First-principles data

Within WC, Ga₃CoLa (space group #107) (fixed LaCoSi₃ cell) is found to have an average DOS within approximately ±0.2 eV of the Fermi level of 0.751 states/eV per atom. Within vdW-DF2, TiNbRu3Ga (space group Amm2) is found to have an average DOS within approximately ±0.2 eV of the Fermi level of 0.238 states/eV per atom. Within r2SCAN-L, TaWC₂ (space group #25) is found to have an average DOS within approximately ±0.2 eV of the Fermi level of 0.646 states/eV per atom and a Fermi-surface average of vF of 3.526 10⁵ m/s. BaN₂ (space group #15) was studied in GGA-PBEsol, where its average DOS within approximately ±0.2 eV of the Fermi level equals 0.458 states/eV per atom, its intraband plasma frequency ωp (isotropic average) equals 4.827 eV and its bulk resistivity × MFP, directional mean equals 12.57 10⁻¹⁶ Ω m². Within r²SCAN, ZrScP₂ (space group #123) is found to have an average DOS within approximately ±0.2 eV of the Fermi level of 0.334 states/eV per atom, a Fermi-surface average of vF of 7.280 10⁵ m/s, an intraband plasma frequency ωp (isotropic average) of 5.291 eV, a Drude plasma frequency for light polarized in the basal plane of 5.194 eV, a Drude ħω_p (c-axis component) of 5.480 eV and a bulk resistivity × MFP, directional mean of 14.08 10⁻¹⁶ Ω m². Bi₂O₂Te (space group #139) was studied in TPSS, where its average DOS within approximately ±0.2 eV of the Fermi level equals 0.055 states/eV per atom. Within GFN1-xTB (tight binding), SnGe₈C (space group #160) is found to have an average DOS within approximately ±0.2 eV of the Fermi level of 0.181 states/eV per atom. Within r²SCAN, GaZnMo₄C₂ (space group #187) is found to have an average DOS within approximately ±0.2 eV of the Fermi level of 0.480 states/eV per atom. Cr6N (space group P-31m) (on the lattice of Cr6O) was studied in BLYP, where its average DOS within approximately ±0.2 eV of the Fermi level equals 1.252 states/eV per atom. Within r2SCAN+SOC, PbNiRhCd (space group #216) is found to have an average DOS within approximately ±0.2 eV of the Fermi level of 0.783 states/eV per atom. La6MnZnN2 (space group I4/mmm) (-2.4% biaxial strain in the (110) plane) was studied in vdW-DF2, where its average DOS within approximately ±0.2 eV of the Fermi level equals 0.945 states/eV per atom, its near-EF spin polarization equals -6.58 % and its max. atomic spin moment ms equals 3.592 μB. Within r2SCAN-L, RhNiMg₄ (space group #65) (-1% (010) biaxial strain) is found to have an average DOS within approximately ±0.2 eV of the Fermi level of 0.398 states/eV per atom, an E(ε) − E(0) of 1.696 meV/atom and an average in-plane stress (tensile positive) of -1.336 GPa. Within GGA-PBEsol, Al₃Ni₂Ti (space group #164) (fixed CoNi₂Al₃ cell) is found to have an average DOS within approximately ±0.2 eV of the Fermi level of 0.500 states/eV per atom, an intraband plasma frequency ωp (isotropic average) of 4.551 eV, a Drude plasma frequency for light polarized in the basal plane of 4.145 eV, a Drude ħω_p (c-axis component) of 5.271 eV, a bulk resistivity × MFP, directional mean of 10.43 10⁻¹⁶ Ω m² and an ab-plane ρ × λ of 12.15 10⁻¹⁶ Ω m². Al5GaSn (space group P4/mmm) was studied in GGA-PBEsol, where its average DOS within approximately ±0.2 eV of the Fermi level equals 0.424 states/eV per atom. Within r2SCAN+D3(BJ), 2H-TaS₂ (-1.5% (0001) biaxial strain) is found to have an average DOS within approximately ±0.2 eV of the Fermi level of 0.726 states/eV per atom, an E(ε) − E(0) of 7.837 meV/atom and an average in-plane stress (tensile positive) of -4.460 GPa. Within HSE06, Al₇Hf (space group #225) is found to have an average DOS within approximately ±0.2 eV of the Fermi level of 0.460 states/eV per atom. Within GGA-PBEsol, RuP (space group #62) is found to have an average DOS within approximately ±0.2 eV of the Fermi level of 0.535 states/eV per atom. Ga₂In₂N₃As (space group #25) (+3.6% (010) biaxial strain) was studied in optB86b-vdW, where its average DOS within approximately ±0.2 eV of the Fermi level equals 0.157 states/eV per atom. Co2AlSi (space group Fm-3m) was studied in GGA-PBEsol, where its average DOS within approximately ±0.2 eV of the Fermi level equals 0.369 states/eV per atom, its Fermi-surface average of vF equals 4.841 10⁵ m/s, its near-EF spin polarization equals 35.18 %, its VRH shear modulus G equals 112.5 GPa, its aggregate Young's modulus Y (VRH) equals 288.5 GPa and its second-order elastic constant C11 equals 333.0 GPa. Within PBEsol+D3(BJ), LuCuSi (space group P63/mmc) is found to have an average DOS within approximately ±0.2 eV of the Fermi level of 0.397 states/eV per atom. ZrZnGa (space group F-43m) was studied in LDA, where its average DOS within approximately ±0.2 eV of the Fermi level equals 0.537 states/eV per atom and its Fermi-surface average of vF equals 4.795 10⁵ m/s. Within LDA, ScYAs₂ (space group #166) (fixed YScSb₂ cell) is found to have an average DOS within approximately ±0.2 eV of the Fermi level of 0.131 states/eV per atom. GaAgHf₂ (space group #225) was studied in GGA-PBEsol, where its average DOS within approximately ±0.2 eV of the Fermi level equals 0.413 states/eV per atom, its Fermi-surface average of vF equals 2.365 10⁵ m/s, its second-order elastic constant C11 equals 132.5 GPa, its second-order elastic constant C12 equals 133.0 GPa and its second-order elastic constant C44 equals 66.37 GPa. GaNiPt₂ (space group #123) was studied in GGA-PBEsol, where its average DOS within approximately ±0.2 eV of the Fermi level equals 0.806 states/eV per atom, its Fermi-surface average of vF equals 2.914 10⁵ m/s, its near-EF spin polarization equals -10.45 %, its VRH shear modulus G equals 88.38 GPa, its aggregate Young's modulus Y (VRH) equals 234.9 GPa and its second-order elastic constant C11 equals 327.7 GPa. Ag₂TiHf (space group #99) was studied in HSE06, where its average DOS within approximately ±0.2 eV of the Fermi level equals 0.454 states/eV per atom and its Fermi-surface average of vF equals 4.943 10⁵ m/s. Within HSE06, In₂Te (space group #63) (+2% (100) biaxial strain) is found to have an average DOS within approximately ±0.2 eV of the Fermi level of 0.273 states/eV per atom, an E(ε) − E(0) of 3.378 meV/atom and an average in-plane stress (tensile positive) of 0.868 GPa. Within HSE06, InZn₆Mg (space group #187) is found to have an average DOS within approximately ±0.2 eV of the Fermi level of 0.283 states/eV per atom. VScB₄ (space group #191) was studied in GGA-PBEsol, where its average DOS within approximately ±0.2 eV of the Fermi level equals 0.198 states/eV per atom, its VRH shear modulus G equals 246.0 GPa, its aggregate Young's modulus Y (VRH) equals 552.4 GPa, its second-order elastic constant C11 equals 622.4 GPa, its second-order elastic constant C12 equals 68.30 GPa and its second-order elastic constant C13 equals 99.26 GPa. Within LDA, TaW₂TiSi₄ (space group #25) (remark: doubtful) is found to have an average DOS within approximately ±0.2 eV of the Fermi level of 0.417 states/eV per atom. Within vdW-DF3-opt1, PbSn₂Si₅ (space group #111) (ε_[001] = -0.75%, uniaxial) is found to have an average DOS within approximately ±0.2 eV of the Fermi level of 0.022 states/eV per atom, an E(ε) − E(0) of 0.341 meV/atom and an axial stress under uniaxial loading (tensile positive) of -0.519 GPa. WC-type HfS (space group #187) (-2.4% (112̄0) biaxial strain) was studied in mBEEF, where its average DOS within approximately ±0.2 eV of the Fermi level equals 0.056 states/eV per atom, its E(ε) − E(0) equals 18.67 meV/atom and its average in-plane stress (tensile positive) equals -7.604 GPa. CsKHgF6 (space group P3m1) was studied in r²SCAN (remark: doubtful: the average over energy may be far from the value at the Fermi level itself, and can even change the other way), where its average DOS within approximately ±0.2 eV of the Fermi level equals 1.014 states/eV per atom.